r²SCAN run on scheelite-type CaWO4, Sr(Ca), doped with 12.5% strontium finished: length of lattice vector a = 5.283 Å, cell length c = 11.43 Å, average nearest-neighbor distance at the 8-coordinate dopant site = 2.543 Å, change in cell volume per atom = 1.576 %
rev-vdW-DF2 run on Hf3Ta2NbC6 (P-1), B substituting for C (next to 3 Hf, 2 Nb and 1 Ta), 1 in 12 (remark: doubtful: it includes the strain energy of another functional's geometry) finished: substitution energy = 0.65 eV
r²SCAN+rVV10 run on cinnabar (HgS) (P3221), Pd substituting for Hg, 1 in 12 finished: substitution energy = 0.74 eV
DD-PBE0 run on Y3Sc2In3N8 (#12), neutral V(In) (site 1 of 2), simulation box of 32 atoms finished: calculated largest Eg near the Fermi energy = 1.657 eV, calculated highest occupied to lowest unoccupied eigenvalue gap = 0.000 eV, total spin moment ms of the cell = 3 μ_B, max. atomic spin moment ms = 0.468 μ_B
PBEsol run on HfTaFe4 (#216), neutral V(Ta), supercell size: 24 atoms, reference: pure elements finished: energy of formation = 2.90 eV
vdW-DF3-opt2 run on CaW2B6 (#71), neutral N(i), simulation box of 27 atoms finished: density of states N(E) averaged over approximately EF ± 0.4 eV = 0.267 states/eV per atom
r²SCAN+SOC run on Ti2Pt6Cu3Ag (#8) finished: formation energy = -0.54 eV/atom
HSE06 run on Cs2ScCl5 (#123), Zr(Sc), on 1 of 4 sublattice sites finished: calculated largest Eg near the Fermi energy = 3.688 eV, calculated highest occupied to lowest unoccupied eigenvalue gap = 1.266 eV, total spin moment ms of the cell = 1 μ_B, max. atomic spin moment ms = 0.684 μ_B
r²SCAN run on Ta6Mo (#166), Zr(Ta) (next to 3 Mo and 11 Ta), on 1 of 24 sublattice sites finished: density of states N(E) averaged over approximately EF ± 0.4 eV = 1.145 states/eV per atom
HSE06 run on SrLa4Pt4(100) slab (#87), film thickness 4.8 Å finished: workfunction = 2.94 eV
HSE12s run on SnBr2(0001) slab (#176), film thickness 8.8 Å finished: calculated minimum direct band gap = 3.689 eV [experiment: bulk SnBr2 (Pnma): band gap = 3.4 eV]
HSE06+D3(BJ) run on TaTe5 (#63), 2D sheet, layer count 1 finished: density of states N(E) averaged over approximately EF ± 0.2 eV = 0.334 states/eV per atom